Calculated properties

AlAs(110) clean surface, reaction Sb (adatom) + As (top layer) → Sb (top layer) + As (adatom) (an adatom's exchange into the top layer), 1.36 nm² simulation cell by r²SCAN+rVV10 -> Bader charge of the reacting As atom at the transition state -0.89 e, Bader charge of the reacting Sb atom at the transition state -0.98 e